DFT results

Formula; System; Theory; Remark; Result
pair of neutral O and Ti atoms in vacuum; lowest electronic state identified; scalar-relativistic r2SCAN; -; "energy of the next electron configuration found above the lowest at 1.3 Å separation 0.30 eV; energy of the next electron configuration found above the lowest at 1.4 Å separation 0.35 eV"
pair of neutral Ge and I atoms in vacuum; lowest electronic state identified; scalar-relativistic r2SCAN; -; "energy of the next electron configuration found above the lowest at 0.3 Å separation 0.18 eV; energy of the next electron configuration found above the lowest at 0.35 Å separation 0.93 eV; energy of the next electron configuration found above the lowest at 0.45 Å separation 0.79 eV; energy of the next electron configuration found above the lowest at 0.5 Å separation 0.93 eV; energy of the next electron configuration found above the lowest at 0.6 Å separation 0.12 eV; energy of the next electron configuration found above the lowest at 0.7 Å separation 0.05 eV"
pair of neutral Zr and Tl atoms in vacuum; lowest electronic state identified; scalar-relativistic r2SCAN; -; "energy of the next electron configuration found above the lowest at 0.9 Å separation 0.15 eV; energy of the next electron configuration found above the lowest at 1 Å separation 0.41 eV; energy of the next electron configuration found above the lowest at 1.1 Å separation 0.31 eV; energy of the next electron configuration found above the lowest at 1.2 Å separation 0.09 eV; energy of the next electron configuration found above the lowest at 1.3 Å separation 0.12 eV; energy of the next electron configuration found above the lowest at 1.4 Å separation 0.22 eV"
pair of neutral Co and Tl atoms in vacuum; lowest electronic state identified; scalar-relativistic r2SCAN; -; "energy of the next electron configuration found above the lowest at 1.1 Å separation 0.02 eV; energy of the next electron configuration found above the lowest at 1.2 Å separation 0.23 eV; energy of the next electron configuration found above the lowest at 1.3 Å separation 0.38 eV; energy of the next electron configuration found above the lowest at 1.4 Å separation 0.71 eV; energy of the next electron configuration found above the lowest at 1.5 Å separation 0.17 eV; energy of the next electron configuration found above the lowest at 1.6 Å separation 0.46 eV"
pair of neutral Cs and Au atoms in vacuum; lowest electronic state identified; scalar-relativistic r2SCAN; -; "energy of the next electron configuration found above the lowest at 0.4 Å separation 0.71 eV; energy of the next electron configuration found above the lowest at 0.45 Å separation 0.62 eV; energy of the next electron configuration found above the lowest at 0.5 Å separation 0.01 eV; energy of the next electron configuration found above the lowest at 0.7 Å separation 0.11 eV; energy of the next electron configuration found above the lowest at 0.8 Å separation 0.35 eV; energy of the next electron configuration found above the lowest at 0.9 Å separation 0.71 eV"
isolated neutral Ir–Ir atom pair; lowest electronic state identified; scalar-relativistic r2SCAN; -; "energy of the next electron configuration found above the lowest at 0.5 Å separation 0.27 eV; energy of the next electron configuration found above the lowest at 0.6 Å separation 0.31 eV; energy of the next electron configuration found above the lowest at 0.7 Å separation 0.03 eV; energy of the next electron configuration found above the lowest at 0.8 Å separation 0.18 eV; energy of the next electron configuration found above the lowest at 0.9 Å separation 0.01 eV; energy of the next electron configuration found above the lowest at 1 Å separation 0.06 eV"
an isolated pair of neutral Si and Mo atoms; lowest electronic state found; scalar-relativistic r2SCAN; -; "energy of the next electron configuration found above the lowest at 1.8 Å separation 0.12 eV; energy of the next electron configuration found above the lowest at 2 Å separation 0.18 eV; energy of the next electron configuration found above the lowest at 2.2 Å separation 0.09 eV"
an isolated pair of neutral Br and Zr atoms; lowest electronic state found; scalar-relativistic r2SCAN; -; "energy of the next electron configuration found above the lowest at 0.3 Å separation 0.56 eV; energy of the next electron configuration found above the lowest at 0.45 Å separation 0.04 eV; energy of the next electron configuration found above the lowest at 0.5 Å separation 0.26 eV; energy of the next electron configuration found above the lowest at 1 Å separation 0.97 eV; energy of the next electron configuration found above the lowest at 1.1 Å separation 0.11 eV; energy of the next electron configuration found above the lowest at 1.2 Å separation 0.02 eV"
pair of neutral Ca and La atoms in vacuum; lowest electronic state identified; scalar-relativistic r2SCAN; -; "energy of the next electron configuration found above the lowest at 1.4 Å separation 0.41 eV; energy of the next electron configuration found above the lowest at 1.5 Å separation 0.10 eV; energy of the next electron configuration found above the lowest at 1.6 Å separation 0.37 eV; energy of the next electron configuration found above the lowest at 1.8 Å separation 0.55 eV; energy of the next electron configuration found above the lowest at 2 Å separation 0.35 eV; energy of the next electron configuration found above the lowest at 2.2 Å separation 0.16 eV"
pair of neutral C and Cd atoms in vacuum; lowest electronic state identified; scalar-relativistic r2SCAN; -; "energy of the next electron configuration found above the lowest at 0.15 Å separation 0.71 eV; energy of the next electron configuration found above the lowest at 0.2 Å separation 0.72 eV; energy of the next electron configuration found above the lowest at 0.25 Å separation 0.24 eV; energy of the next electron configuration found above the lowest at 0.3 Å separation 0.42 eV; energy of the next electron configuration found above the lowest at 0.35 Å separation 1 eV; energy of the next electron configuration found above the lowest at 0.5 Å separation 0.42 eV"
pair of neutral H and Pb atoms in vacuum; lowest electronic state identified; scalar-relativistic r2SCAN; -; "energy of the next electron configuration found above the lowest at 0.9 Å separation 0.09 eV; energy of the next electron configuration found above the lowest at 1 Å separation 0.50 eV; energy of the next electron configuration found above the lowest at 1.1 Å separation 0.88 eV"
an isolated pair of neutral Ti and Ge atoms; lowest electronic state found; scalar-relativistic r2SCAN; -; "energy of the next electron configuration found above the lowest at 0.25 Å separation 0.66 eV; energy of the next electron configuration found above the lowest at 0.3 Å separation 0.69 eV; energy of the next electron configuration found above the lowest at 0.4 Å separation 0.99 eV; energy of the next electron configuration found above the lowest at 0.45 Å separation 0.66 eV; energy of the next electron configuration found above the lowest at 0.5 Å separation 0.01 eV; energy of the next electron configuration found above the lowest at 0.6 Å separation 0.02 eV"
an isolated pair of neutral P and Se atoms; lowest electronic state found; scalar-relativistic r2SCAN; -; "energy of the next electron configuration found above the lowest at 0.6 Å separation 0.33 eV; energy of the next electron configuration found above the lowest at 0.7 Å separation 0.43 eV; energy of the next electron configuration found above the lowest at 0.8 Å separation 0.92 eV"
an isolated pair of neutral Li and Sr atoms; lowest electronic state found; scalar-relativistic r2SCAN; -; "energy of the next electron configuration found above the lowest at 0.1 Å separation 0.35 eV; energy of the next electron configuration found above the lowest at 0.125 Å separation 0.57 eV; energy of the next electron configuration found above the lowest at 0.15 Å separation 0.68 eV; energy of the next electron configuration found above the lowest at 0.2 Å separation 0.66 eV; energy of the next electron configuration found above the lowest at 0.25 Å separation 0.61 eV; energy of the next electron configuration found above the lowest at 0.3 Å separation 0.82 eV"
pair of neutral S and Sr atoms in vacuum; lowest electronic state identified; scalar-relativistic r2SCAN; -; "energy of the next electron configuration found above the lowest at 1.3 Å separation 0.28 eV; energy of the next electron configuration found above the lowest at 1.4 Å separation 0.25 eV; energy of the next electron configuration found above the lowest at 1.6 Å separation 0.08 eV"
pair of neutral S and W atoms in vacuum; lowest electronic state identified; scalar-relativistic r2SCAN; -; "energy of the next electron configuration found above the lowest at 0.3 Å separation 0.66 eV; energy of the next electron configuration found above the lowest at 0.35 Å separation 0.14 eV; energy of the next electron configuration found above the lowest at 0.4 Å separation 0.20 eV; energy of the next electron configuration found above the lowest at 0.5 Å separation 0.90 eV; energy of the next electron configuration found above the lowest at 0.6 Å separation 0.25 eV; energy of the next electron configuration found above the lowest at 0.7 Å separation 0.19 eV"
isolated neutral Mn–Mn atom pair; lowest electronic state identified; scalar-relativistic r2SCAN; -; "energy of the next electron configuration found above the lowest at 0.9 Å separation 0.04 eV; energy of the next electron configuration found above the lowest at 1 Å separation 0.05 eV; energy of the next electron configuration found above the lowest at 1.1 Å separation 0.31 eV; energy of the next electron configuration found above the lowest at 1.2 Å separation 0.58 eV; energy of the next electron configuration found above the lowest at 1.3 Å separation 0.74 eV; energy of the next electron configuration found above the lowest at 1.4 Å separation 0.70 eV"
pair of neutral N and Re atoms in vacuum; lowest electronic state identified; scalar-relativistic r2SCAN; -; "energy of the next electron configuration found above the lowest at 1.1 Å separation 0.53 eV; energy of the next electron configuration found above the lowest at 1.2 Å separation 0.11 eV; energy of the next electron configuration found above the lowest at 1.3 Å separation 0.17 eV; energy of the next electron configuration found above the lowest at 1.4 Å separation 0.33 eV; energy of the next electron configuration found above the lowest at 1.5 Å separation 0.42 eV"
pair of neutral Ba and La atoms in vacuum; lowest electronic state identified; scalar-relativistic r2SCAN; -; "energy of the next electron configuration found above the lowest at 1.3 Å separation 0.61 eV; energy of the next electron configuration found above the lowest at 1.4 Å separation 0.63 eV; energy of the next electron configuration found above the lowest at 1.5 Å separation 0.38 eV; energy of the next electron configuration found above the lowest at 1.6 Å separation 0.20 eV; energy of the next electron configuration found above the lowest at 1.8 Å separation 0.16 eV; energy of the next electron configuration found above the lowest at 2 Å separation 0.30 eV"
an isolated pair of neutral Ni and Pt atoms; lowest electronic state found; scalar-relativistic r2SCAN; -; energy of the next electron configuration found above the lowest at 2 Å separation 0.05 eV
an isolated pair of neutral N and Sc atoms; lowest electronic state found; scalar-relativistic r2SCAN; the basis may hold a barely bound electron too tightly; energy of the next electron configuration found above the lowest at 0.5 Å separation 0.19 eV
pair of neutral Sc and Sn atoms in vacuum; lowest electronic state identified; scalar-relativistic r2SCAN; -; "energy of the next electron configuration found above the lowest at 0.25 Å separation 0.53 eV; energy of the next electron configuration found above the lowest at 0.3 Å separation 0.54 eV; energy of the next electron configuration found above the lowest at 0.4 Å separation 0.52 eV; energy of the next electron configuration found above the lowest at 0.45 Å separation 0.09 eV; energy of the next electron configuration found above the lowest at 0.5 Å separation 0.09 eV; energy of the next electron configuration found above the lowest at 0.6 Å separation 0.21 eV"
pair of neutral Fe and Ir atoms in vacuum; lowest electronic state identified; scalar-relativistic r2SCAN; -; "energy of the next electron configuration found above the lowest at 0.3 Å separation 0.56 eV; energy of the next electron configuration found above the lowest at 0.35 Å separation 0.50 eV; energy of the next electron configuration found above the lowest at 0.4 Å separation 0.31 eV; energy of the next electron configuration found above the lowest at 0.45 Å separation 0.63 eV; energy of the next electron configuration found above the lowest at 0.5 Å separation 0.85 eV; energy of the next electron configuration found above the lowest at 0.6 Å separation 0.64 eV"
pair of neutral Zn and Ga atoms in vacuum; lowest electronic state identified; scalar-relativistic r2SCAN; -; "energy of the next electron configuration found above the lowest at 0.25 Å separation 0.74 eV; energy of the next electron configuration found above the lowest at 0.35 Å separation 0.94 eV; energy of the next electron configuration found above the lowest at 0.4 Å separation 0.24 eV; energy of the next electron configuration found above the lowest at 0.45 Å separation 0.24 eV; energy of the next electron configuration found above the lowest at 0.8 Å separation 0.58 eV; energy of the next electron configuration found above the lowest at 0.9 Å separation 0.13 eV"